Computed values

[LAK on r2SCAN geometries] a-InGaZnO (In:Ga:Zn = 1:4:1), O atom (bonded to 1 In and 2 Ga; 3.35 Å from the defect) at interstitial H (charge +1; as a hydroxyl; nearest metals Ga at 2.3 Å, In at 2.8 Å, Ga at 3.0 Å, Zn at 3.1 Å and Ga at 3.2 Å) (remark: such values missed their lab check; a learned potential made the glass; includes a lasting rearrangement of the glass): nuclear quadrupole coupling constant C_Q of ¹⁷O = 4.92 MHz
[r2SCAN] non-crystalline Ga-Zn oxide of metal composition Ga:Zn = 1:1, O atom (bonded to 1 Ga and 2 Zn; 3.04 Å from the defect) at an O vacancy holding one H (charge -1; as H on metal; the missing O was bonded to 2 Ga and 1 Zn; nearest metals Zn at 1.7 Å, Ga at 1.7 Å, Ga at 2.1 Å, Zn at 3.4 Å and Ga at 3.5 Å) (remark: such values missed their lab check; a learned potential made the glass; metals trap two of the electrons): nuclear quadrupole coupling constant C_Q of ¹⁷O = 3.81 MHz, quadrupolar asymmetry parameter η_Q = 0.61
[r2SCAN] a-InGaZnO (In:Ga:Zn = 3:2:1), O atom (bonded to 3 Ga at 1.88 to 1.96 Å), quenched sample no. 6, free of defects (remark: such values missed their lab check; a learned potential made the glass): nuclear quadrupole coupling constant C_Q of ¹⁷O = 6.12 MHz, quadrupolar asymmetry parameter η_Q = 0.19
[HSE06 on r2SCAN geometries] amorphous Ga-Zn oxide (Ga:Zn = 2:1), O atom (bonded to 2 Ga and 2 Zn at 1.91 to 2.08 Å), defect-free, quenched sample 5 (remark: such values missed their lab check; a learned potential made the glass; the sign means little, as η is near 1): nuclear quadrupole coupling constant C_Q of ¹⁷O = 2.01 MHz
[HSE06 on r2SCAN geometries] a-InGaZnO (In:Ga:Zn = 2:1:1), O atom (bonded to 1 In, 1 Ga and 1 Zn; to 1 In, 2 Ga and 1 Zn without the defect; 2.32 Å from the defect) at an O vacancy with one H 2.2 Å away (charge -1; as H on metal; the missing O was bonded to 1 In and 2 Ga; the metals nearest to the vacant site are Ga at 1.0 Å, Ga at 1.8 Å, In at 2.7 Å, In at 3.0 Å and Zn at 3.4 Å) (remark: such values missed their lab check; a learned potential made the glass; metals trap two of the electrons, and in HSE06 such forms are almost never as stable as charge +1): nuclear quadrupole coupling constant C_Q of ¹⁷O = 3.49 MHz
[r2SCAN] amorphous In-Ga-Zn oxide (In:Ga:Zn = 1:3:6), O atom (bonded to 2 In and 1 Ga at 1.81 to 2.14 Å), defect-free, quenched sample 8 (remark: such values missed their lab check; a learned potential made the glass): nuclear quadrupole coupling constant C_Q of ¹⁷O = 3.93 MHz, quadrupolar asymmetry parameter η_Q = 0.29
[HSE06 on r2SCAN geometries] amorphous In-Ga oxide (In:Ga = 2:1), O atom (bonded to 3 In and 1 Ga at 2.03 to 2.28 Å), defect-free, quenched sample 3 (remark: such values missed their lab check; a learned potential made the glass): nuclear quadrupole coupling constant C_Q of ¹⁷O = -1.93 MHz
[HSE06 on r2SCAN geometries] amorphous In-Ga-Zn oxide (In:Ga:Zn = 2:1:3), O atom (bonded to 2 In and 1 Zn; to 3 In and 1 Zn without the defect; 2.09 Å from the defect) at an O vacancy (charge +2; the missing O was bonded to 3 In and 1 Zn; nearest metals Zn at 2.1 Å, In at 2.2 Å, In at 2.4 Å, In at 2.6 Å and In at 3.5 Å) (remark: such values missed their lab check; a learned potential made the glass; includes a lasting rearrangement of the glass): nuclear quadrupole coupling constant C_Q of ¹⁷O = 6.21 MHz
[HSE06 on r2SCAN geometries] non-crystalline In-Ga oxide of metal composition In:Ga = 3:1, O atom (bonded to 2 In and 2 Ga; 3.43 Å from the defect) at an O vacancy with one H 3.2 Å away (charge -1; as H on metal; the missing O was bonded to 4 In; the metals nearest to the vacant site are In at 1.8 Å, In at 1.8 Å, In at 2.4 Å, In at 3.8 Å and In at 3.8 Å) (remark: such values missed their lab check; a learned potential made the glass; metals trap two of the electrons, and in HSE06 such forms are almost never as stable as charge +1): nuclear quadrupole coupling constant C_Q of ¹⁷O = -2.63 MHz
[r2SCAN] a-InGaZnO (In:Ga:Zn = 2:1:2), O atom (bonded to 3 In; 2.92 Å from the defect) at an O vacancy holding one H (charge -1; as H on metal; the missing O was bonded to 3 In and 1 Ga; nearest metals Ga at 1.8 Å, In at 2.2 Å, In at 2.4 Å, In at 2.5 Å and Ga at 3.4 Å) (remark: such values missed their lab check; a learned potential made the glass; it may ionize in a larger cell; metals trap two of the electrons, and in HSE06 such forms are almost never as stable as charge +1): nuclear quadrupole coupling constant C_Q of ¹⁷O = 5.85 MHz, quadrupolar asymmetry parameter η_Q = 0.14
[HSE06 on r2SCAN geometries] amorphous Ga-Zn oxide (Ga:Zn = 5:1), O atom (bonded to 3 Ga; 2.60 Å from the defect) at an O vacancy with one H 3.9 Å away (charge -1; as H on metal; the missing O was bonded to 2 Ga and 2 Zn; the metals nearest to the vacant site are Ga at 1.4 Å, Ga at 1.7 Å, Ga at 2.1 Å, Ga at 3.0 Å and Ga at 3.6 Å) (remark: such values missed their lab check; a learned potential made the glass; metals trap two of the electrons; the sign means little, as η is near 1): nuclear quadrupole coupling constant C_Q of ¹⁷O = 5.07 MHz
[HSE06 on r2SCAN geometries] non-crystalline In-Ga oxide of metal composition In:Ga = 1:2, O atom (bonded to 1 In and 2 Ga; 1.67 Å from the defect) at interstitial H (charge -1; as a hydroxyl; nearest metals Ga at 2.4 Å, In at 2.6 Å, Ga at 2.7 Å, Ga at 2.8 Å and Ga at 3.1 Å) (remark: such values missed their lab check; a learned potential made the glass; metals trap two of the electrons, and in HSE06 such forms are almost never as stable as charge +1; includes a lasting rearrangement of the glass): nuclear quadrupole coupling constant C_Q of ¹⁷O = -3.99 MHz
[LAK on r2SCAN geometries] a-InGaZnO (In:Ga:Zn = 10:1:1), O atom (bonded to 3 In and 1 Ga; 2.41 Å from the defect) at an O vacancy holding one H (charge +1; as H on metal; the missing O was bonded to 2 In and 1 Ga; nearest metals In at 1.8 Å, In at 2.2 Å, Ga at 2.8 Å, In at 3.2 Å and In at 3.6 Å) (remark: such values missed their lab check; a learned potential made the glass): nuclear quadrupole coupling constant C_Q of ¹⁷O = -3.29 MHz
[LAK on r2SCAN geometries] a-InGaZnO (In:Ga:Zn = 2:3:1), O atom (bonded to 2 In and 1 Ga; to 2 In and 2 Ga without the defect; 3.11 Å from the defect) at interstitial H (charge +1; as a hydroxyl; nearest metals Ga at 2.6 Å, Zn at 2.6 Å, In at 2.7 Å, In at 2.7 Å and In at 2.7 Å) (remark: such values missed their lab check; a learned potential made the glass; the structure isn't a minimum in HSE06; includes a lasting rearrangement of the glass): nuclear quadrupole coupling constant C_Q of ¹⁷O = 5.03 MHz
[HSE06 on r2SCAN geometries] a-InGaZnO (In:Ga:Zn = 1:2:1), O atom (bonded to 2 In and 1 Ga at 1.80 to 2.25 Å), quenched sample no. 7, free of defects (remark: such values missed their lab check; a learned potential made the glass): nuclear quadrupole coupling constant C_Q of ¹⁷O = 6.41 MHz
[LAK on r2SCAN geometries] non-crystalline In-Ga oxide of metal composition In:Ga = 1:5, O atom (bonded to 3 Ga; 2.58 Å from the defect) at an O vacancy holding one H (charge -1; as H on metal; the missing O was bonded to 1 In and 2 Ga; nearest metals Ga at 1.3 Å, Ga at 1.8 Å, In at 2.4 Å, Ga at 3.1 Å and Ga at 3.6 Å) (remark: such values missed their lab check; a learned potential made the glass; the structure isn't a minimum in HSE06; it may ionize in a larger cell; metals trap two of the electrons, and in HSE06 such forms are almost never as stable as charge +1): nuclear quadrupole coupling constant C_Q of ¹⁷O = 4.43 MHz